{"formula": "β-Ga2O3", "sg": "C2/m", "case": "Mg on Ga's site, in its lowest form at each charge", "xc": "DFT-HSE06", "remark": "not checked against measurements", "minimum eigenvalue of the elastic dipole tensor P(q = -1), electron chemical potential at the VBM (positive for a defect that expands the host) [eV]": 3.4, "P_2 (principal elastic dipole components ordered P_1 ≤ P_2 ≤ P_3, positive = expansive), q = -1, E_F = E_VBM [eV]": 3.6, "P_1 in the -1 charge state for E_F = E_v (elastic dipole principal values ordered P_1 ≥ P_2 ≥ P_3, positive for dilatation of the crystal) [eV]": 3.7}
{"formula": "baddeleyite-type hafnia", "case": "N interstitial defect, ground-state configuration in each charge state", "xc": "DFT-HSE06", "remark": "the supercell may bias an open shell's anisotropy; not checked against measurements", "minimum eigenvalue of the elastic dipole tensor P(q = +2), electron chemical potential at the VBM (positive for a defect that expands the host) [eV]": 3.9, "P_2 (principal elastic dipole components ordered P_1 ≤ P_2 ≤ P_3, positive = expansive), q = +2, E_F = E_VBM [eV]": 7.7, "P_1 in the +2 charge state for E_F = E_v (elastic dipole principal values ordered P_1 ≥ P_2 ≥ P_3, positive for dilatation of the crystal) [eV]": 12.1}
{"formula": "Ag (silver)", "sg": "Fm-3m", "case": "Pd–vacancy defect pair (Pd_{Ag}–Va_{Ag}), in the lowest-energy configuration along its migration path", "xc": "DFT-r2SCAN", "remark": "a rival form or path lies close; the same calculation in PBEsol missed its lab check", "P_min, lowest principal value of the elastic dipole tensor P_ij (P > 0 for expansion) [eV]": -5.6, "second-largest principal component of the elastic dipole tensor (positive if the defect expands the lattice) [eV]": -5.5, "largest principal value of the elastic dipole tensor (positive for lattice expansion) [eV]": -5.5}
{"formula": "α-titanium", "case": "Ag–vacancy defect pair (Ag_{Ti}–Va_{Ti}), in the lowest-energy configuration along its migration path", "xc": "DFT-PBEsol", "remark": "a rival form or path lies close; this method missed its lab check", "P_min, lowest principal value of the elastic dipole tensor P_ij (P > 0 for expansion) [eV]": -6.7, "second-largest principal component of the elastic dipole tensor (positive if the defect expands the lattice) [eV]": -5.7, "largest principal value of the elastic dipole tensor (positive for lattice expansion) [eV]": -3.9}
{"formula": "c-indium(III) oxide", "case": "Co-on-In substitution, ground-state configuration in each charge state", "xc": "DFT-r2SCAN", "remark": "the supercell may bias an open shell's anisotropy; not checked against measurements", "minimum eigenvalue of the elastic dipole tensor P(q = +1), electron chemical potential at the VBM (positive for a defect that expands the host) [eV]": -13.4, "P_2 (principal elastic dipole components ordered P_1 ≤ P_2 ≤ P_3, positive = expansive), q = +1, E_F = E_VBM [eV]": -13.4, "P_1 in the +1 charge state for E_F = E_v (elastic dipole principal values ordered P_1 ≥ P_2 ≥ P_3, positive for dilatation of the crystal) [eV]": -10.4}
{"formula": "alpha-aluminum oxide", "sg": "R-3c", "case": "Mg–H defect pair (Mg_{Al}–H_{i}), ground-state configuration in each charge state", "xc": "DFT-r2SCAN", "remark": "the pair may not be bound; not checked against measurements", "minimum eigenvalue of the elastic dipole tensor P(q = -2), electron chemical potential at the VBM (positive for a defect that expands the host) [eV]": -3.5, "P_2 (principal elastic dipole components ordered P_1 ≤ P_2 ≤ P_3, positive = expansive), q = -2, E_F = E_VBM [eV]": 26.1, "P_1 in the -2 charge state for E_F = E_v (elastic dipole principal values ordered P_1 ≥ P_2 ≥ P_3, positive for dilatation of the crystal) [eV]": 29.9}
{"formula": "4H-silicon carbide", "case": "Fe-on-Si substitution, ground-state configuration in each charge state", "xc": "DFT-r2SCAN", "remark": "not checked against measurements", "minimum eigenvalue of the elastic dipole tensor P(q = -1), electron chemical potential at the VBM (positive for a defect that expands the host) [eV]": 4.7, "P_2 (principal elastic dipole components ordered P_1 ≤ P_2 ≤ P_3, positive = expansive), q = -1, E_F = E_VBM [eV]": 4.7, "P_1 in the -1 charge state for E_F = E_v (elastic dipole principal values ordered P_1 ≥ P_2 ≥ P_3, positive for dilatation of the crystal) [eV]": 8.9}
{"formula": "cubic yttria", "case": "O–O defect pair (O_{i}–O_{i}), ground-state configuration in each charge state", "xc": "DD-r2SCAN", "remark": "not checked against measurements", "minimum eigenvalue of the elastic dipole tensor P(q = -2), electron chemical potential at the VBM (positive for a defect that expands the host) [eV]": 12.6, "P_2 (principal elastic dipole components ordered P_1 ≤ P_2 ≤ P_3, positive = expansive), q = -2, E_F = E_VBM [eV]": 16.9, "P_1 in the -2 charge state for E_F = E_v (elastic dipole principal values ordered P_1 ≥ P_2 ≥ P_3, positive for dilatation of the crystal) [eV]": 22.5}
{"formula": "argutite (germania)", "case": "Ru-on-Ge substitution, ground-state configuration in each charge state", "xc": "DD-r2SCAN", "remark": "the supercell may bias an open shell's anisotropy; not checked against measurements", "minimum eigenvalue of the elastic dipole tensor P(q = +1), electron chemical potential at the VBM (positive for a defect that expands the host) [eV]": 4.8, "P_2 (principal elastic dipole components ordered P_1 ≤ P_2 ≤ P_3, positive = expansive), q = +1, E_F = E_VBM [eV]": 8.8, "P_1 in the +1 charge state for E_F = E_v (elastic dipole principal values ordered P_1 ≥ P_2 ≥ P_3, positive for dilatation of the crystal) [eV]": 10.3}
{"formula": "InGaZnO4", "sg": "P2/m", "case": "Ga on Zn's site next to a vacancy of In, with its cations ordered, in its lowest form at each charge", "xc": "DFT-r2SCAN", "remark": "not checked against measurements", "minimum eigenvalue of the elastic dipole tensor P(q = -2), electron chemical potential at the VBM (positive for a defect that expands the host) [eV]": -5.2, "P_2 (principal elastic dipole components ordered P_1 ≤ P_2 ≤ P_3, positive = expansive), q = -2, E_F = E_VBM [eV]": -1.5, "P_1 in the -2 charge state for E_F = E_v (elastic dipole principal values ordered P_1 ≥ P_2 ≥ P_3, positive for dilatation of the crystal) [eV]": -1.3}
{"formula": "theta-CuAl2", "sg": "I4/mcm", "case": "In on Cu's site", "xc": "DFT-PBEsol", "remark": "not checked against measurements", "P_min, lowest principal value of the elastic dipole tensor P_ij (P > 0 for expansion) [eV]": 10.6, "second-largest principal component of the elastic dipole tensor (positive if the defect expands the lattice) [eV]": 10.6, "largest principal value of the elastic dipole tensor (positive for lattice expansion) [eV]": 14.1}
{"formula": "beta-silicon nitride", "case": "Ti interstitial defect, ground-state configuration in each charge state", "xc": "DFT-HSE06", "remark": "the supercell may bias an open shell's anisotropy; not checked against measurements", "minimum eigenvalue of the elastic dipole tensor P(q = +2), electron chemical potential at the VBM (positive for a defect that expands the host) [eV]": 1.3, "P_2 (principal elastic dipole components ordered P_1 ≤ P_2 ≤ P_3, positive = expansive), q = +2, E_F = E_VBM [eV]": 5.8, "P_1 in the +2 charge state for E_F = E_v (elastic dipole principal values ordered P_1 ≥ P_2 ≥ P_3, positive for dilatation of the crystal) [eV]": 5.8}
{"formula": "wurtzite GaN", "sg": "P63mc", "case": "B on Ga's site next to B on Ga's site, in its lowest form at each charge", "xc": "DD-r2SCAN", "remark": "not checked against measurements", "minimum eigenvalue of the elastic dipole tensor P(q = +1), electron chemical potential at the VBM (positive for a defect that expands the host) [eV]": -31.1, "P_2 (principal elastic dipole components ordered P_1 ≤ P_2 ≤ P_3, positive = expansive), q = +1, E_F = E_VBM [eV]": -27.1, "P_1 in the +1 charge state for E_F = E_v (elastic dipole principal values ordered P_1 ≥ P_2 ≥ P_3, positive for dilatation of the crystal) [eV]": -14.0}
{"formula": "zinc-blende aluminum arsenide", "sg": "F-43m", "case": "B interstitial defect, in the lowest-energy configuration along its migration path", "xc": "DFT-HSE06", "remark": "a rival form or path lies close; not checked against measurements", "minimum eigenvalue of the elastic dipole tensor P(q = +1), electron chemical potential at the VBM (positive for a defect that expands the host) [eV]": 6.4, "P_2 (principal elastic dipole components ordered P_1 ≤ P_2 ≤ P_3, positive = expansive), q = +1, E_F = E_VBM [eV]": 6.4, "P_1 in the +1 charge state for E_F = E_v (elastic dipole principal values ordered P_1 ≥ P_2 ≥ P_3, positive for dilatation of the crystal) [eV]": 14.5}
{"formula": "zinc-blende Si0.5Ge0.5", "sg": "F-43m", "case": "Rh-on-Si substitution, atomically ordered alloy, global-minimum geometry for each charge state q", "xc": "DFT-HSE06", "remark": "the same atoms are lower as another defect; not checked against measurements", "lowest eigenvalue of the elastic dipole tensor in charge state 0 (positive for lattice expansion) [eV]": -4.1, "intermediate eigenvalue of the elastic dipole tensor in charge state 0 (positive for lattice expansion) [eV]": -3.1, "largest eigenvalue of the defect force-dipole tensor at charge 0 (positive when the defect expands the lattice) [eV]": 4.9}
{"formula": "rhombohedral LAO", "case": "Mg-on-Al substitution, ground-state configuration in each charge state", "xc": "DFT-HSE06", "remark": "rough, as the host's stress is far from linear; the supercell may bias an open shell's anisotropy; not checked against measurements", "lowest eigenvalue of the elastic dipole tensor in charge state 0 (positive for lattice expansion) [eV]": 3.2, "intermediate eigenvalue of the elastic dipole tensor in charge state 0 (positive for lattice expansion) [eV]": 12.0, "largest eigenvalue of the defect force-dipole tensor at charge 0 (positive when the defect expands the lattice) [eV]": 13.8}
{"formula": "Si2N2O", "sg": "Cmc21", "case": "O on N's site next to a vacancy of Si, in its lowest form at each charge", "xc": "DFT-r2SCAN", "remark": "not checked against measurements", "minimum eigenvalue of the elastic dipole tensor P(q = +1), electron chemical potential at the VBM (positive for a defect that expands the host) [eV]": -17.4, "P_2 (principal elastic dipole components ordered P_1 ≤ P_2 ≤ P_3, positive = expansive), q = +1, E_F = E_VBM [eV]": -13.6, "P_1 in the +1 charge state for E_F = E_v (elastic dipole principal values ordered P_1 ≥ P_2 ≥ P_3, positive for dilatation of the crystal) [eV]": 2.5}
{"formula": "Cu2O", "sg": "Pn-3m", "case": "interstitial Na, in the lowest form on its migration path", "xc": "DFT-PBEsol", "remark": "not checked against measurements", "minimum eigenvalue of the elastic dipole tensor P(q = +1), electron chemical potential at the VBM (positive for a defect that expands the host) [eV]": -2.9, "P_2 (principal elastic dipole components ordered P_1 ≤ P_2 ≤ P_3, positive = expansive), q = +1, E_F = E_VBM [eV]": -2.5, "P_1 in the +1 charge state for E_F = E_v (elastic dipole principal values ordered P_1 ≥ P_2 ≥ P_3, positive for dilatation of the crystal) [eV]": 2.7}
{"formula": "MnP-type nickel monosilicide", "case": "Pt–vacancy defect pair (Pt_{Ni}–Va_{Ni}), in the lowest-energy configuration along its migration path", "xc": "DFT-PBEsol", "remark": "a rival form or path lies close; not checked against measurements", "P_min, lowest principal value of the elastic dipole tensor P_ij (P > 0 for expansion) [eV]": 2.6, "second-largest principal component of the elastic dipole tensor (positive if the defect expands the lattice) [eV]": 3.5, "largest principal value of the elastic dipole tensor (positive for lattice expansion) [eV]": 4.2}
{"formula": "fluorite-type cobalt disilicide", "sg": "Fm-3m", "case": "As–vacancy defect pair (As_{Si}–Va_{Si}), in the lowest-energy configuration along its migration path", "xc": "RPBE", "remark": "a rival form or path lies close; not checked against measurements", "P_min, lowest principal value of the elastic dipole tensor P_ij (P > 0 for expansion) [eV]": -2.2, "second-largest principal component of the elastic dipole tensor (positive if the defect expands the lattice) [eV]": -2.2, "largest principal value of the elastic dipole tensor (positive for lattice expansion) [eV]": 1.0}
{"formula": "hafnon (hafnium silicate)", "case": "Ti-on-Hf substitution, ground-state configuration in each charge state", "xc": "DFT-r2SCAN", "remark": "the supercell may bias an open shell's anisotropy; not checked against measurements", "minimum eigenvalue of the elastic dipole tensor P(q = -2), electron chemical potential at the VBM (positive for a defect that expands the host) [eV]": 6.5, "P_2 (principal elastic dipole components ordered P_1 ≤ P_2 ≤ P_3, positive = expansive), q = -2, E_F = E_VBM [eV]": 9.0, "P_1 in the -2 charge state for E_F = E_v (elastic dipole principal values ordered P_1 ≥ P_2 ≥ P_3, positive for dilatation of the crystal) [eV]": 13.1}
{"formula": "C (carbon)", "sg": "Fd-3m", "case": "Ar interstitial defect, in the lowest-energy configuration along its migration path", "xc": "DFT-r2SCAN", "remark": "this method missed its lab check", "lowest eigenvalue of the elastic dipole tensor in charge state 0 (positive for lattice expansion) [eV]": 19.5, "intermediate eigenvalue of the elastic dipole tensor in charge state 0 (positive for lattice expansion) [eV]": 66.7, "largest eigenvalue of the defect force-dipole tensor at charge 0 (positive when the defect expands the lattice) [eV]": 69.6}
{"formula": "wurtzite aluminum nitride", "sg": "P63mc", "case": "Zr–vacancy defect pair (Zr_{Al}–Va_{Al}), ground-state configuration in each charge state", "xc": "DFT-HSE06", "remark": "not checked against measurements", "minimum eigenvalue of the elastic dipole tensor P(q = -2), electron chemical potential at the VBM (positive for a defect that expands the host) [eV]": -11.0, "P_2 (principal elastic dipole components ordered P_1 ≤ P_2 ≤ P_3, positive = expansive), q = -2, E_F = E_VBM [eV]": 28.1, "P_1 in the -2 charge state for E_F = E_v (elastic dipole principal values ordered P_1 ≥ P_2 ≥ P_3, positive for dilatation of the crystal) [eV]": 31.0}
{"formula": "B20 CoSi", "sg": "P213", "case": "Ta on Co's site", "xc": "DFT-r2SCAN", "remark": "not checked against measurements", "P_min, lowest principal value of the elastic dipole tensor P_ij (P > 0 for expansion) [eV]": 20.6, "second-largest principal component of the elastic dipole tensor (positive if the defect expands the lattice) [eV]": 20.6, "largest principal value of the elastic dipole tensor (positive for lattice expansion) [eV]": 26.3}
{"formula": "ordered Hf0.5Zr0.5O2", "sg": "Pc", "case": "Pd interstitial defect, atomically ordered alloy, minimum-energy site along the migration pathway", "xc": "DFT-PBEsol", "remark": "a rival form or path lies close; not checked against measurements", "minimum eigenvalue of the elastic dipole tensor P(q = +2), electron chemical potential at the VBM (positive for a defect that expands the host) [eV]": 15.5, "P_2 (principal elastic dipole components ordered P_1 ≤ P_2 ≤ P_3, positive = expansive), q = +2, E_F = E_VBM [eV]": 18.5, "P_1 in the +2 charge state for E_F = E_v (elastic dipole principal values ordered P_1 ≥ P_2 ≥ P_3, positive for dilatation of the crystal) [eV]": 31.6}
{"formula": "cubic gallium arsenide", "case": "As–vacancy defect pair (As_{Ga}–Va_{Ga}), ground-state configuration in each charge state", "xc": "DFT-HSE06", "lowest eigenvalue of the elastic dipole tensor in charge state 0 (positive for lattice expansion) [eV]": -9.7, "intermediate eigenvalue of the elastic dipole tensor in charge state 0 (positive for lattice expansion) [eV]": -4.5, "largest eigenvalue of the defect force-dipole tensor at charge 0 (positive when the defect expands the lattice) [eV]": -3.1}
{"formula": "anatase titanium dioxide", "sg": "I41/amd", "case": "Al–N defect pair (Al_{Ti}–N_{O}), ground-state configuration in each charge state", "xc": "DFT-r2SCAN", "remark": "the pair may not be bound; not checked against measurements", "minimum eigenvalue of the elastic dipole tensor P(q = -2), electron chemical potential at the VBM (positive for a defect that expands the host) [eV]": -4.4, "P_2 (principal elastic dipole components ordered P_1 ≤ P_2 ≤ P_3, positive = expansive), q = -2, E_F = E_VBM [eV]": 1.0, "P_1 in the -2 charge state for E_F = E_v (elastic dipole principal values ordered P_1 ≥ P_2 ≥ P_3, positive for dilatation of the crystal) [eV]": 4.6}
{"formula": "monoclinic zirconium dioxide", "case": "O self-interstitial, ground-state configuration in each charge state", "xc": "DFT-HSE06", "remark": "not checked against measurements", "minimum eigenvalue of the elastic dipole tensor P(q = +2), electron chemical potential at the VBM (positive for a defect that expands the host) [eV]": 3.3, "P_2 (principal elastic dipole components ordered P_1 ≤ P_2 ≤ P_3, positive = expansive), q = +2, E_F = E_VBM [eV]": 7.9, "P_1 in the +2 charge state for E_F = E_v (elastic dipole principal values ordered P_1 ≥ P_2 ≥ P_3, positive for dilatation of the crystal) [eV]": 10.0}
{"formula": "θ-tantalum nitride", "sg": "P-6m2", "case": "Be-on-Ta substitution", "xc": "DFT-r2SCAN", "remark": "not checked against measurements", "P_min, lowest principal value of the elastic dipole tensor P_ij (P > 0 for expansion) [eV]": -6.4, "second-largest principal component of the elastic dipole tensor (positive if the defect expands the lattice) [eV]": -6.4, "largest principal value of the elastic dipole tensor (positive for lattice expansion) [eV]": -5.9}
{"formula": "wurtzite zinc oxide", "case": "Ga–vacancy defect pair (Ga_{Zn}–Va_{Zn}), in the lowest-energy configuration along its migration path", "xc": "DFT-HSE06", "remark": "a rival form or path lies close; not checked against measurements", "minimum eigenvalue of the elastic dipole tensor P(q = -1), electron chemical potential at the VBM (positive for a defect that expands the host) [eV]": -0.2, "P_2 (principal elastic dipole components ordered P_1 ≤ P_2 ≤ P_3, positive = expansive), q = -1, E_F = E_VBM [eV]": 0.4, "P_1 in the -1 charge state for E_F = E_v (elastic dipole principal values ordered P_1 ≥ P_2 ≥ P_3, positive for dilatation of the crystal) [eV]": 1.3}
{"formula": "C54 titanium disilicide", "case": "Cr–vacancy defect pair (Cr_{Ti}–Va_{Ti}), in the lowest-energy configuration along its migration path", "xc": "DFT-PBEsol", "remark": "a rival form or path lies close; not checked against measurements", "P_min, lowest principal value of the elastic dipole tensor P_ij (P > 0 for expansion) [eV]": -13.1, "second-largest principal component of the elastic dipole tensor (positive if the defect expands the lattice) [eV]": -10.8, "largest principal value of the elastic dipole tensor (positive for lattice expansion) [eV]": -7.5}
{"formula": "diamond cubic silicon", "case": "C interstitial defect, in the lowest-energy configuration along its migration path", "xc": "DFT-r2SCAN", "remark": "this method missed its lab check", "lowest eigenvalue of the elastic dipole tensor in charge state 0 (positive for lattice expansion) [eV]": -5.0, "intermediate eigenvalue of the elastic dipole tensor in charge state 0 (positive for lattice expansion) [eV]": 4.2, "largest eigenvalue of the defect force-dipole tensor at charge 0 (positive when the defect expands the lattice) [eV]": 15.1}